Calculated properties

compound & case & method & remark & harmonic normal-mode frequency [cm^-1] \\
\hline
hydroxylated (101) face of α-cristobalite SiO₂ with 4.9 OH nm⁻² present as single silanols & band of the rock of CH2 bonded to two C (the 4th highest in wavenumber of 5 such; one mode per cell) at the reacting site after the step O-H* + Ir(EtCp)(cod) → O-Ir(cod)* + EtCpH (cod = 1,5-cyclooctadiene), supercell cross-section 1.6 nm² & PBEsol & such values missed their lab check in r2SCAN+rVV10; another conformer than in r2SCAN+rVV10; the product may have lower forms & 670 \\